Calculated properties

HISS run on an O vacancy with added N near the interface of amorphous HfO2 on amorphous InGaZn4O7, 2.7 Å into the amorphous InGaZn4O7 from interface 1 (remark: one site in one model; includes a wider rearrangement of the stack; the same calculation in HSE06 missed its lab check) finished: defect level (+3/+2) above EV of a-InGaZn₄O₇ = 1.95 eV, defect level (+2/0) above EV of a-InGaZn₄O₇ = 2.32 eV
r2SCAN meta-GGA run on an O vacancy with added NH near the interface of amorphous Al2O3 on amorphous InGaZn4O7, 0.2 Å into the amorphous Al2O3 from interface 1 (remark: one site in one model; a metastable level in HSE06; the glass itself may hold the carrier; the passivant doesn't stay bonded at the defect; the same calculation in HSE06 missed its lab check) finished: defect level (+1/0) above EV of a-InGaZn₄O₇ = 0.19 eV